Computed values

| Formula | Space group | Method | Polaron-renormalized hole effective mass [m_0] |
|---|---|---|---|
| Ag2GeS3 | Cc | r²SCAN | 1.0 |